Computed values

[r2SCAN+D4] hexagonal ordered WSe₁.₅S₀.₅ in P6̄m2, hexagonal: electron effective mass for density of states calculations = 2.49 m₀, smallest vertical gap to the next band up among states near the conduction band edge = 0.00 eV, electron effective mass in the lightest direction = 0.56 m₀, m*_e along the heaviest axis = 4.89 m₀, interband spacing to the next-higher band at the electron band edge = 0.40 eV, hole density-of-states effective mass = 1.18 m₀
[r2SCAN] tetragonal LuCoC in P4₂/mmc, tetragonal: largest local moment = 1.26 Bohr magnetons, abs(P(E_F)) = 0.0 %
[r2SCAN+rVV10] orthorhombic PbReO₄I in Pmn2₁, orthorhombic: magnetic moment = 0.00 Bohr magnetons per atom
[r2SCAN+rVV10, for the best-conducting or the mean polarisation] Lu2ScSe4 in Cmmm: energy of the lowest-lying plasmon mode for the most conducting or the mean polarization = 1.41 eV
[phonons alone in r2SCAN, at 300 K] tetragonal MgCo₂B₂ in I4/mmm, tetragonal: r2SCAN electron mean free path at room temperature = 21.7 nm
[r2SCAN+rVV10] TlSrBiCl6 in P3: average volume per atom = 26.1 Å³/atom
[r2SCAN] rhombohedral Th₂CN in R3̄m, rhombohedral: average volume per atom = 18.4 Å³/atom
[r2SCAN+rVV10] rhombohedral SrTiCl₆ in R3, rhombohedral: density = 2.70 g/cm³, cohesive energy (E_coh) = 4.08 eV atom⁻¹
[r2SCAN] HgPb5Bi2 in I4/mmm: density = 11.18 g/cm³, ΔE vs. competing phases = 35 meV/atom, cohesive energy (E_coh) = 2.35 eV atom⁻¹, DOS at the Fermi level = 0.49 per eV per atom
[LDA] cubic LiRaCl₃ in Pm3̄m, cubic: TD-DFT optical penetration depth δ_p at λ = 30.4 nm = 140.2 nm, TD-DFT optical penetration depth δ_p at λ = 58.4 nm = 7.6 nm, R(30.4 nm) from TDDFT = 0.37 %, R(58.4 nm) from TDDFT = 18.6 %, attenuation length at λ = 30.4 nm normalized to its value at λ = 58.4 nm = 18.4
[r2SCAN, averaged at 300 K] monoclinic Lu₂AgAuO₄ in P2/m, monoclinic: direction-averaged hole mass = 0.90 m₀
[Boltzmann equation in PET-MAD, on a structure that the potential relaxed and DFT didn't] rhombohedral CsTaB₂O₆ in R3̄m, rhombohedral, temperature: 300: off-diagonal share of the lattice thermal conductivity at room temperature in an MLIP-based BTE calculation = 18 %, Γ_4ph/Γ_total of heat-carrying modes (300 K, BTE, ML potential) = 25 %, phonon MFP at 50% of cumulative κ_L at room temperature from the Boltzmann transport equation with an MLIP = 2.6 nm